A Cl atom (bonded to In) of intact adsorbed InCl3 on Ru(0001) surface with a 1/4 ML p(2×2) oxygen adlayer in hcp hollow sites (adsorbed at an areal density of 0.99/nm²) was studied in r2SCAN ΔSCF on r2SCAN+rVV10 geometries (remark: not checked against measurements; partly dissociated, with a bond stretched by over 18%; at best metastable, as a reacted form is lower), where its Cl 2p3/2 CLS vs. In-bonded Cl in gas-phase InCl3 (WF of the adsorbate-free surface added) equals -2.86 eV, its initial-state contribution to the Cl 2p3/2 core-level shift relative to Cl bonded to In in gas-phase InCl3, with the work function of the adsorbate-free surface added equals -0.89 eV and its core-hole screening part of the Cl 2p3/2 CLS relative to Cl bonded to In in an isolated InCl3 molecule, with the pre-adsorption surface work function added to the binding energy equals -1.97 eV.

an isolated pair of neutral Li and Kr atoms (lowest electronic state found, spin-unrestricted) was studied in scalar-relativistic r2SCAN, where its net number of unpaired spins at a separation of 0.35 Å equals 1, its net number of unpaired spins at a separation of 0.4 Å equals 1, its net number of unpaired spins at a separation of 0.45 Å equals 1, its net number of unpaired spins at a separation of 0.5 Å equals 1, its net number of unpaired spins at a separation of 0.6 Å equals 1 and its net number of unpaired spins at a separation of 0.7 Å equals 1.